Calculated properties

* LiBiWO₆ [No. 74]: LDA computed VBM–CBM gap 1.5 eV
* 1T-hafnium disulfide [No. 164], (0001) biaxial strain, ε = +3%: PBEsol computed VBM–CBM gap 0.9 eV; vs measured: HfS2 (P-3m1): band gap 1.96 eV (n-type)
* indium oxide (In₂O₃) [No. 115]: r2SCAN computed VBM–CBM gap 0.0 eV; vs measured: In2O3 (bixbyite, Ia-3): band gap 2.75 eV (indirect)
* In₂Al₅BN₈ [No. 156], P = 1.5 GPa: HSE06@PBE computed VBM–CBM gap 2.1 eV